Computed values

DFT-r2SCAN predicts that Ti on the Al sublattice at the Σ5 (310)[001] symmetric tilt GB of θ-phase CuAl2 (one solute atom per 0.91 nm²) (remark: not checked against measurements) has a min E_seg vs. substitutional solute in bulk CuAl2 (E_seg < 0: segregation favored) of -0.51 eV.